Within DFT (PBEsol), La2C (R-3m) is found to have a ρ_calc of 6.04 g/cm3, an energy relative to competing phases of -20 meV/atom and a Fermi-level density of states of 0.64 per eV per atom. The (0001) surface of Ba3V2S8 (R-3m) was studied in r²SCAN+rVV10, where its E_surf equals 0.43 J/m². Within r²SCAN, without spin-orbit coupling, over all directions, In2AlN3 (Cmc21) is found to have a me* of 0.15 m_e. When HfO2 (phase not stated) is measured, the smallest direct gap is 5.9 eV. cubic HfO2 was studied in QSGW, where its minimum direct band gap (QSGW) equals 6.81 eV. Ru2O5 (C2/c) was studied in r2SCAN meta-GGA, where its V/N equals 10.6 Å3/atom. Within r2SCAN meta-GGA, InTaS2 (P-6m2) is found to have a B0 of 58 GPa. Within r2SCAN meta-GGA, the (01-18) facet of UHfZr2C4 (R3m) is found to have a ΔE_H* (r2SCAN) of -0.68 eV. The (410) facet of ScRh4Si2 (Pnma) was studied in r2SCAN meta-GGA, where its WF equals 4.57 eV.